First-principles data

According to r²SCAN, cubic CaCd [Fd-3m] has a calculated bandgap of 0.0 eV.
At the HSE level, rhombohedral Al7Sb5As2 [R3m] (+2% biaxial strain in the (0001) plane, other dimensions held) shows a calculated bandgap of 1.0 eV.
According to r²SCAN, α-CTa2 [P-3m1] (at 2.5 GPa) has a calculated bandgap of 0.0 eV. As measured, CTa2 (P-3m1) at ambient pressure has a band gap of 0 eV (a metal, no gap).
According to HSE, Bi2AlS4I [C2/m] has a calculated bandgap of 2.3 eV.
At the GGA-PBEsol level, α-manganous sulfate (+1.5% shear strain between [010] and [100]) shows a calculated bandgap of 1.2 eV.
According to HSE, Ga3In4As4Sb3 [R3m] has a calculated bandgap of 0.4 eV.
According to GGA-PBEsol, rhombohedral Au6In [R-3] (at 5 GPa) has a calculated bandgap of 0.0 eV.
According to GGA-PBEsol, tetragonal MgCdRh8Zn4Si2 [I4/mmm] (+4.5% shear strain between [001] and [100]) has a calculated bandgap of 0.0 eV.